| Formula | Symmetry | System | Theory | Remark | Result |
|---|---|---|---|---|---|
| hydroxylated (111) surface of bixbyite-type Y2O3 with a bridging OH coverage of 3.1 nm⁻² | - | Zn atom (in C2H5Zn; bonded to C, and to 2 O of the surface) of the adsorbed product of the step O-H* + ZnEt2 → O-ZnEt* + C2H6, surface coverage 0.52 nm⁻² | HSE06 ΔSCF on r2SCAN+rVV10 geometries | not checked against measurements; the product may have lower forms | Zn 2p3/2 XPS shift relative to Zn bonded to 2 C in diethylzinc vapor -2.42 eV |
| polar orthorhombic (Pca21) ZrO2 with Zn on 3.12% of the cation sites and compensating vacancies on 1.56% of the O sites | - | (111) film at -2% biaxial strain, one quasi-random Zr31ZnO63 cell, uniform polarization reversal with oxygen crossing the cation planes, through Pbcm | DFT-LDA | the same calculation in r2SCAN+rVV10 missed its lab check; real films switch at far lower fields | homogeneous-switching coercive field from the path's steepest slope, forward 13.5 MV/cm; E_c,int from the path's maximum slope, backward direction 13.7 MV/cm |
| alpha-Al2O3 | #167 | Ga_{Al}–Ca_{Al} complex, charge state -1 | r2SCAN meta-GGA | such values missed their lab check | initial-state shift in O 1s core-electron binding energy (ΔCEBE) from its perfect-crystal value, for a single atom 1.4 Å from the defect center -1.13 eV; initial-state shift in O 1s core-electron binding energy (ΔCEBE) from its perfect-crystal value, for a single atom 1.5 Å from the defect center -0.74 eV; initial-state shift in O 1s core-electron binding energy (ΔCEBE) from its perfect-crystal value, for a single atom 2.3 Å from the defect center -0.32 eV; initial-state shift in O 1s core-electron binding energy (ΔCEBE) from its perfect-crystal value, for a single atom 2.5 Å from the defect center -0.97 eV; initial-state shift in O 1s core-electron binding energy (ΔCEBE) from its perfect-crystal value, for a single atom 2.6 Å from the defect center -0.14 eV; initial-state shift in O 1s core-electron binding energy (ΔCEBE) from its perfect-crystal value, for a single atom 2.7 Å from the defect center -1.17 eV |
| single As vacancy near where Al2O3 meets the Ga-terminated (001) face of GaAs | - | d = 4.7 Å from interface 1 on the GaAs side, upper GaAs (001) face with cation termination contacting Al2O3, 4×Ga coordination | HSE06 hybrid DFT | one site in one model; this method missed its lab check | effective U for charge state +1 0.98 eV; effective U for charge state 0 -0.05 eV |
| orthorhombic antipolar HfO2 (space group No. 61, Pbca) containing yttrium on 6.25% and vanadium on 6.25% of its cation sites | - | zero stress, one Hf28Y2V2O64 special quasirandom structure (SQS) | r2SCAN+rVV10 | - | volume/cation 32.81 Å^3 |
| the reaction MoOCl3* + Si* → MoOCl2* + SiCl* on Mo(110) precovered with 10.7 Si per nm² | - | 1.12 nm² cell | optB88-vdW//rev-vdW-DF2 | the same calculation in rev-vdW-DF2 missed its lab check on clean surfaces' barriers; the surface itself rearranges | difference in gas-referenced transition-state energy between the covered and clean surfaces (covered − clean) 2.40 eV |
| a (100) superlattice of rutile TiO2 and ZrO2 | - | 7 and 1 cation planes in turn, stress-free, space group P2/m, the ideal rutile cell's axes | DFT-LDA | not checked against measurements; the rutile cell can't hold a distortion that may lower it | lattice parameter along the a axis 4.587 Å; lattice parameter b 4.576 Å; lattice parameter c 2.963 Å; volume per f.u. 31.10 Å^3 |
| bond-breaking step that turns adsorbed AlCl3F into adsorbed AlCl2F plus chlorine adatom on Al/Ru-terminated RuAl(110) | - | - | rev-vdW-DF2 | this method puts whole depositions too far uphill | Δ_rE for separately adsorbed species -0.42 eV |
| rhombohedral BaTiO3 | - | Gd_{Ti} center | HSE06 hybrid DFT | - | nearest-neighbour distance d_NN of Gd (neighbour: O), charge +1 2.19 Å; displacement of Gd from the lattice site in charge state +1 0.19 Å; nearest-neighbour distance d_NN of Gd (neighbour: O), charge -1 2.20 Å; displacement of Gd from the lattice site in charge state -1 0.13 Å |
| α-Ga2O3 | - | Si_{i} center, charge state +4 | HSE06 (partly with r2SCAN force constants) + T-matrix | not checked against measurements; the defect's scattering is probably a little low; a charged defect's resonance can depend on the cell's size | lowest frequency of resonant phonon scattering, identified from phase shifts, sharp or broad 3.1 THz |
| amorphous InGaZnO4 with 6.9 OH/nm² | - | band of the O-H stretch of weakly hydrogen-bonded OH bonded to Ga (one mode per cell) at the reacting site before the step O-H* + HfCl4 → O-HfCl3* + HCl, simulation cell of 1.2 nm² | rev-vdW-DF2 | such values missed their lab check in r2SCAN+rVV10; one small patch, and a learned potential made the glass | harm. freq. 3661 cm^-1 |
| hexagonal GeO2 | - | F_{O}–Al_{Ge} complex, defect charge +1, electron spin 1/2, point symmetry ~C1 | HSE06 hybrid DFT | HSE06, which gave the structure, may spread the hole too far | total spin population on the Al atoms -0.01 electrons; total spin population on the F atoms 0.00 electrons; total spin population on the Ge atoms -0.01 electrons; total spin population on the O atoms 1.03 electrons |
| otherwise H-covered 4H-SiC(11-20) | - | band of the Si-H stretch of SiH bonded to three C (the lower in wavenumber of 2 such; one mode per cell) beside the reacting site before the step SiH4(g) → SiH3* + H* (at two bonded surface atoms (bare Si and bare C)), 1.1 nm² cell | DFT (PBEsol) | not checked against measurements; rough, from few k-points | absolute IR intensity A per cell (E ∥ surface, both directions summed) 130 km/mol |
| SiO2 on the polar faces of GaN | - | O atom (bonded to 4 Ga at 1.91 to 2.08 Å; 0.2 Å from the defect's centre; 1.4 Å into the GaN from the interface at the Ga face (0001) of GaN) at an N vacancy (charge +3; 1.3 Å into the GaN from the interface at the Ga face (0001) of GaN) in a stack | PBEsol ΔSCF on HSE06 geometries | atoms' shifts narrowly missed their lab check; one small model of the interface; includes a wider rearrangement of the stack; atoms move off their sites; includes this model's interface dipole; not converged with the cell's size | E_B − ⟨E_B⟩ for O 1s (average taken inside the amorphous SiO2 without the defect) 1.21 eV; initial-state (IS) core-level shift ΔE_IS of O 1s, with the mean binding energy inside the defect-free amorphous SiO2 taken as zero 3.26 eV |
| bare (0001) surface of α-quartz SiO2, capped by siloxane (Si–O–Si) bridges | - | etch step (*O)SiF3 + HCl(g) → *OH + SiClF3(g) (HCl breaking the last Si-O back bond; once the site has reacted with 3 HF), in-plane cell area of 1.44 nm² | HSE06-D3(BJ)//r2SCAN+rVV10 with a CCSD(T) cluster correction | r2SCAN+rVV10 missed its lab check on barriers | barrier height ΔE‡ above the adsorbed pre-reaction complex 1.64 eV; transition state energy E_TS referenced to the free reactants 1.40 eV; reverse activation energy relative to the adsorbed products 1.28 eV; max(E_later − E_earlier) over all pairs of states on the reaction pathway, desorption included 1.64 eV |
| reaction Mo(Cp)* → Mo* + (Cp)* on Si-terminated Mo5Si3(110) | - | - | RPBE//rev-vdW-DF2 | the saddle has no imaginary mode on a rigid slab; a much lower path may exist | activation energy (E_a) relative to the adsorbed reactant state 3.37 eV |
| CuCl surface with (110) orientation | - | ligand transfer Cl* + BBr3 → Br* + BClBr2, which hands Br to a top Cu atom (originally bonded to 3 Cl), cell area 1.60 nm² | transition-state theory on ωB97M-V//r2SCAN+rVV10 | r2SCAN+rVV10 missed its lab check on barriers; the whole slab distorted, so it may not be the real surface | log10 of the pseudo-first-order rate constant in s⁻¹ per free site, from the gas at 1 Torr and 150 °C -2.8; log10 of the pseudo-first-order rate constant in s⁻¹ per free site, from the gas at 1 Torr and 250 °C -2.2; log10 of the pseudo-first-order rate constant in s⁻¹ per free site, from the gas at 1 Torr and 350 °C -1.8; log10 of the unimolecular rate constant in s⁻¹ at 150 °C, adsorbed state to transition state 2.3; log10 of the unimolecular rate constant in s⁻¹ at 250 °C, adsorbed state to transition state 4.1; log10 of the unimolecular rate constant in s⁻¹ at 350 °C, adsorbed state to transition state 5.3 |
| COOH(ads) on Ru(10-15) with an initial EtCp coverage of 1.8 per nm² | - | A = 1.69 nm² | RPBE//rev-vdW-DF2 | the same calculation in rev-vdW-DF2 missed its lab check on clean surfaces; the clean surface's cell may differ in width | ΔΔE_ads vs. clean surface (positive = weaker binding) 0.07 eV |
| amorphous In-Ga oxide (In:Ga = 2:1) | - | In atom (bonded to 5 O; to 6 O without the defect; 2.39 Å from the defect) at an O vacancy (charge +2; the missing O was bonded to 3 In and 1 Ga; nearest metals In at 2.4 Å, Ga at 2.5 Å, In at 2.5 Å, In at 2.6 Å and Ga at 3.3 Å) | r2SCAN meta-GGA | such values missed their lab check, which had only other elements; a learned potential made the glass; includes a lasting rearrangement of the glass | C_Q(¹¹⁵In) 361 MHz; EFG asymmetry parameter η 0.47 |
| amorphous indium gallium zinc oxide with an atomic ratio of In:Ga:Zn = 1:4:1 | - | O atom (bonded to 2 Ga and 1 Zn at 1.82 to 1.90 Å), quenched sample no. 4, free of defects | r2SCAN with semicore states | such values missed their lab check; a learned potential made the glass | oxygen-17 quadrupolar coupling C_Q 5.39 MHz |
| elementary step AlCl3* → AlCl2* + Cl* on the Al termination of Al3Ti(110) at 6.4 nm⁻² I precoverage | - | A = 1.4 nm² | optB88-vdW//rev-vdW-DF2 | the same calculation in rev-vdW-DF2 missed its lab check on clean surfaces' barriers; the layer has a lower arrangement that the search missed; the saddle has no imaginary mode on a rigid slab; getting through the layer probably has a higher barrier; the saddle is mainly another motion than the bond's breaking | transition-state energy relative to the gas-phase reactant 0.71 eV |
| freestanding Hf0.5Zr0.5O2 membrane with (001) faces and 6 cation layers, derived from the monoclinic P21/c polymorph | - | Hf and Zr in alternate planes, 2×1 cell, bare, doped with 1 Ba for Hf and 1 O vacancy per 53 Å² cell, dopants in the middle layers | one-shot HSE06 on r2SCAN+rVV10 orbitals and geometries | not checked against measurements; the k-mesh can miss a band edge | ionization energy of the face with the higher pre-doping vacuum level 8.00 eV; I_P at the lower-vacuum-level face (pre-doping) 8.12 eV; E_A at the face with the higher vacuum level prior to doping 3.26 eV; electron affinity on the side that had the lower vacuum level in the undoped film 3.38 eV; computed electronic band gap (counting any surface states) 4.7 eV |
| Si-I | - | N_{i}–Ge_{Si} complex, μ_tot(q = 0) = 1 μB, μ_tot(q = -1) = 0 μB, q = -1 in a metastable atomic configuration | DD-r2SCAN | - | acceptor ionization energy (−/0) 1.05 eV; transition level ε(−/0) measured down from the CBM 0.10 eV |
| excess Sn atom in non-crystalline Ta4N | - | largest-void insertion with ionic relaxation, mean of the per-site values | r2SCAN meta-GGA | a learned potential made the glass | q_Bader(Sn) at the energy minimum -0.88 e; Bader volume of Sn at its equilibrium site 21.5 Å^3; magnetic moment on Sn at its relaxed site 0 μB; shortest interatomic distance from Sn after relaxation 2.69 Å |